Calculated properties

Mg3S2Se (No. 164), substitutional As impurity at the Se site, sublattice concentration 1/4 by DFT-r2SCAN (remark: doubtful: the moment doesn't fit the electron count, so bands are partly filled on this k-mesh) → net spin moment of the cell 0.778 μB, largest spin moment on one atom 0.247 μB
O4TaY (No. 4), (100) surface plane, film thickness 5.1 Å by DFT-PBEsol → electron affinity 3.8 eV